tetragonal MgRh₂NiN [P4/mmm], v_{Ni}× center, supercell of 30 atoms; HSE06; D(E) averaged from about 0.4 eV below to about 0.4 eV above EF: 0.415 states/eV per atom